Computed values

| Compound | Space group | Theory | Density [g/cm³] | Mean nearest-neighbour (NN) spacing [Å] | Lattice parameter along the a axis [Å] | b lattice parameter [Å] | c [Å] | Mean bond length between the Mo site and its 6 nearest neighbours [Å] |
|---|---|---|---|---|---|---|---|---|
| orthorhombic lead molybdenum sulfide PbMoS4 | Cmmm | PBEsol | 5.134 | 2.418 | 8.625 | 8.671 | 3.731 | 2.381 |